Q: What does AM05 give for Ca4Ti3O10 (I4/mmm)?
A: The reciprocal of the direction-averaged inverse hole effective mass is 1.262 mₑ.